First-principles data

| compound | case | functional | remark | result |
|---|---|---|---|---|
| amorphous Si$_3$N$_4$ with surface densities of 4.3 NH$_2$ and 4.3 NH per nm² | reaction N-H* + MoO2Cl2 → N-MoO2Cl* + HCl at a full inhibitor layer of dichlorodimethylsilane (bound by SiMe2Cl2 + H* → SiC2H6Cl* + HCl; 2.6 per nm²), less one molecule per cell,, simulation cell cross-section 1.16 nm² | optB88-vdW//r²SCAN+rVV10 | not checked against measurements; its edge-sharing tetrahedra may be unusually reactive; one patch of a glass that a learned potential made; the slab has a lower form | overall energy change of reaction from isolated reactants to isolated products 0.14 eV |
| low quartz (silica) | V$_{\mathrm{O}}$-As$_{\mathrm{Si}}$ associate, overall spin moment 0 μB when the defect charge is +1, 1 μB when it is 0, metastable arrangement when it is +1 | HSE06 | such values missed their lab check | energy released on relaxing charge state +1 from the equilibrium geometry of charge state 0 to its own 1.83 eV; Huang–Rhys factor S for relaxation in charge state +1 from the geometry of charge state 0 81; effective vibrational energy ħΩ of the charge +1 state along the +1/0 configuration coordinate 19 meV; energy released on relaxing charge state 0 from the equilibrium geometry of charge state +1 to its own 2.00 eV; Huang–Rhys factor S for relaxation in charge state 0 from the geometry of charge state +1 83; effective vibrational energy ħΩ of the charge 0 state along the +1/0 configuration coordinate 21 meV |